Calculated properties

| Formula | Case | Theory | Remark | Result |
|---|---|---|---|---|
| reaction CH3OH* → CH3O* + H* on Ru(10-15) precovered with 2.2 TMM per nm² | 1.35 nm² cell, tmm: trimethylenemethane | RPBE//rev-vdW-DF2 | the layer rearranges into a lower form than its reference; the layer has a lower arrangement that the search missed; counts from the reactant's rearranged layer; the top may be too high, as its layer is in a higher form than the reactant's; the search may have missed a lower arrangement of the layer | activation energy from the adsorbed reactant 0.32 eV; E_TS − E(separately adsorbed products) 1.10 eV |
| the reaction IrCl(CO)3* → IrCl(CO)2* + CO* on Ir(111) precovered with 3.9 C2H5 per nm² | 1.03 nm² cell | RPBE//rev-vdW-DF2 | the layer rearranges into a higher form than its reference, and a lower one may exist; an adsorbed state may be short-lived; it may split as it lands; the reactant is unbound in this method, so this means little | activation energy from the adsorbed reactant 0.45 eV |
| elementary step AlClI2* → AlI2* + Cl* on D0₂₃-type ZrAl3(110) with Al termination | - | RPBE//rev-vdW-DF2 | - | activation energy from the adsorbed reactant 0.08 eV; E_a,app (from the gas-phase reactant) -1.45 eV |
| reaction Rh(C2H4)2(acac)* → Rh(C2H4)(acac)* + C2H4* on Rh(100) | acac: acetylacetonate | optB88-vdW//rev-vdW-DF2 | the same calculation in rev-vdW-DF2 missed its lab check; DFT didn't follow the whole path | activation energy from the adsorbed reactant 0.10 eV; E_a,app (from the gas-phase reactant) -2.87 eV |
| the reaction Al(N(CH3)2)2(acac)* → Al(N(CH3)2)2* + acac* on Al/Cu-terminated θ-CuAl2(101) | acac: acetylacetonate | optB88-vdW//rev-vdW-DF2 | the same calculation in rev-vdW-DF2 missed its lab check; the surface itself rearranges | activation energy from the adsorbed reactant 0.79 eV; E_a,app (from the gas-phase reactant) -1.47 eV |
| dissociation of adsorbed SiBrCl into adsorbed SiBr and Cl on Mo/Si-terminated tetragonal MoSi2(110) | - | optB88-vdW//rev-vdW-DF2 | the same calculation in rev-vdW-DF2 missed its lab check; the saddle is mainly another motion than the bond's breaking | activation energy from the adsorbed reactant 0.20 eV |
| Hf(NH)Cl2(a) → Hf(NH)Cl(a) + Cl(a) on HfN(100)-Hf/N | - | r2SCAN+rVV10//rev-vdW-DF2 | the same calculation in rev-vdW-DF2 missed its lab check | activation energy from the adsorbed reactant 0.58 eV |
| *CH3CH2CH3 → *CH3CHCH3 + *H on NiAl(100) (Al-terminated) | - | RPBE//rev-vdW-DF2 | the reactant is unbound in this method, so this means little | activation energy from the adsorbed reactant 1.21 eV |
| transfer of one H atom from adsorbed cyclo[CH2CH2CHCHCH] to the Al-terminated (10-11) face of Ni2Al3 to leave adsorbed CpH | - | r2SCAN+rVV10//rev-vdW-DF2 | the same calculation in rev-vdW-DF2 missed its lab check | activation energy from the adsorbed reactant 1.15 eV |
| (CH3)2NNH2* dissociation to CH3N(CH2)NH2* + H* on Br/Mo(110) with 5.3 Br atoms/nm² | surface cell area 1.12 nm² | optB88-vdW//rev-vdW-DF2 | the same calculation in rev-vdW-DF2 missed its lab check on clean surfaces' barriers | activation energy from the adsorbed reactant 0.62 eV; change in apparent activation energy relative to the clean surface, both measured from the gas phase 0.63 eV |
| AlH(CH3)2F(a) → AlH(CH3)2(a) + F(a) on RuAl(110)-Al/Ru | - | r2SCAN+rVV10//rev-vdW-DF2 | the same calculation in rev-vdW-DF2 missed its lab check; the barrier may be too low, as DFT didn't follow the whole path; the slab's lower magnetic state isn't used | activation energy from the adsorbed reactant 0.78 eV |
| reaction Ti(N(CH3)2)2Cl2* → Ti(N(CH3)2)2Cl* + Cl* on Si/Ti-terminated Ti5Si3(0001) | - | RPBE//rev-vdW-DF2 | the program warned about an electronic state; the barrier may be far too high, as the path may not begin at the reactant's lowest pose; it probably has a faster way to split | activation energy from the adsorbed reactant 0.59 eV; E_a,app (from the gas-phase reactant) -0.59 eV |
| formation of IrF5* and F* from IrF6* on the Al/Ir-terminated IrAl(110) slab with H preadsorbed at an areal density of 7.8 nm⁻² | surface cell area 1.02 nm² | rev-vdW-DF2 | this method missed its lab check on clean surfaces' barriers; the layer rearranges into a higher form than its reference, and a lower one may exist; an adsorbed state may be short-lived | activation energy from the adsorbed reactant 0.00 eV |
| reaction TiI4* → TiI3* + I* on Al-terminated γ-TiAl(110) precovered with 8.8 CH3 per nm² | surface cell area 1.37 nm² | RPBE//rev-vdW-DF2 | the surface itself rearranges; may include the slab's own magnetism; the layer rearranges into a lower form than its reference; the layer has a lower arrangement that the search missed; counts from the reactant's rearranged layer; the search may have missed a lower arrangement of the layer; may include a further rebuilding of the surface; the layer is metastable; DFT didn't follow the whole path; the reactant is unbound in this method, so this means little | activation energy from the adsorbed reactant 0.68 eV |
| Si2H6* → SiH3SiH2* + H* on Cl-precovered, Si-terminated CoSi2(111) (9.9 Cl/nm²) | surface cell area 1.12 nm² | RPBE//rev-vdW-DF2 | the surface itself rearranges; the layer has a lower arrangement that the search missed; the layer rearranges into a higher form than its reference, and a lower one may exist; may include a further rebuilding of the surface; a lower path may have been missed; the reactant is unbound in this method, so this means little | activation energy from the adsorbed reactant 2.71 eV |
| dissociation of TiBr4* into TiBr3* and Br* on the Al-terminated Al3Ti(110) surface precovered with 17.1 Al atoms/nm² | surface cell area 1.4 nm² | optB88-vdW//rev-vdW-DF2 | the same calculation in rev-vdW-DF2 missed its lab check on clean surfaces' barriers; DFT didn't follow the whole path | activation energy from the adsorbed reactant 0.05 eV; E_a,app (from the gas-phase reactant) -0.75 eV |
| reaction H2* → 2 H* on Si-terminated IrSi(011) (axes b < a < c) precovered with 7.6 Si per nm² | surface cell area 1.57 nm² | RPBE//rev-vdW-DF2 | - | activation energy from the adsorbed reactant 0.45 eV; E_TS − E(separately adsorbed products) 1.35 eV; E_a,app (from the gas-phase reactant) 0.49 eV |
| reaction dmap* → CH3N(CH3)CH2C(CH3)O* + H* on Ni-terminated δ-Ni2Si(100) (axes b < a < c) precovered with 15.3 Si per nm² | 1.05 nm² cell, dmap: 1-dimethylamino-2-propoxide | optB88-vdW//rev-vdW-DF2 | the same calculation in rev-vdW-DF2 missed its lab check on clean surfaces' barriers; a structure isn't fully relaxed | activation energy from the adsorbed reactant 2.09 eV; change in apparent activation energy relative to the clean surface, both measured from the gas phase 0.85 eV |
| MoO2Br2* → MoO2Br* + Br* on H-precovered, Si-terminated Mo3Si(110) (14.8 H/nm²) | surface cell area 1.35 nm² | optB88-vdW//rev-vdW-DF2 | the same calculation in rev-vdW-DF2 missed its lab check on clean surfaces' barriers; the layer rearranges into a higher form than its reference, and a lower one may exist; the barrier may be too high, as the path starts above the reactants' lowest state | activation energy from the adsorbed reactant 1.45 eV |
| reaction cyclo[C(CH3)(SiI)CHCHCHCH]* → (MeCp)* + SiI* on Sc/Si-terminated ScSi(010) (axes c < a < b) | - | r2SCAN+rVV10//rev-vdW-DF2 | the same calculation in rev-vdW-DF2 missed its lab check; the path may rise further; the barrier may be far too high, as the path may not begin at the reactant's lowest pose; only an estimate, as no saddle converged; further bonds break past the saddle | activation energy from the adsorbed reactant 0.93 eV |